* trigonal Ga8Se5S3 (P3m1): SevenNet-0+D3(BJ) (machine-learned potential) B_0 28 GPa